DFT results

Task: estimate the ωB97X-D3(BJ) (ωB97X-V for some structures) result for the gas-phase reaction Ru(cymene) + Si(OH)(NH2)3 → RuH(OSi(NH2)3)(cymene) (second reactant: a molecular model of a silanol on nitride; surface modeled: silicon nitride; cymene: p-cymene) (remark: the new group bends back onto the metal, which a surface may not allow).
Answer: zero-point contribution to the reaction enthalpy 9.4 kJ/mol